compound & symmetry & theory & result \\
\hline
CeAg₂Cl₈ & C2/c & r2SCAN+rVV10 & enthalpy of formation -1.28 eV atom⁻¹ \\
Cs₂CuBr₅ & I4mm & r2SCAN+rVV10 shifted to the HSE06 gap & long-wavelength index of refraction 2.74; ε∞ 7.50; real part of the complex refractive index at 589 nm 0.90; static electronic birefringence 0.803; birefringence value (Δn) at λ = 589 nm 0.297; direct absorption onset at α = 1 μm⁻¹ 1.13 eV \\
C₈H₁₅N₅O₈ & P1̄ & r2SCAN+rVV10 & enthalpy of formation -0.64 eV atom⁻¹ \\
Fe₅Ni & P4/mmm & r2SCAN meta-GGA & atomic volume 11.8 A^3/atom \\
L12 Mg3In & Pm-3m & r2SCAN meta-GGA & real permittivity ε′ at 633 nm -28; imaginary part of the dielectric function at 633 nm 16 \\
SrTbCuSe3 & Cmcm & r2SCAN meta-GGA & electron density-of-states effective mass 0.69 mₑ; effective conduction band density of states (300 K) 1.4e+19 per cm³; energy of the next conduction band above the lowest one 0.38 eV; mh* 0.89 mₑ; hole density-of-states effective mass 1.2 mₑ; effective density of states for holes at T = 300 K 3.2e+19 per cm³ \\
Na2ThTeO6 & R-3 & r2SCAN meta-GGA & energy separation between the two highest valence bands 0.11 eV \\
Cs₃OF & P2₁/m & r2SCAN meta-GGA & non-SOC r2SCAN band gap 1.91 eV \\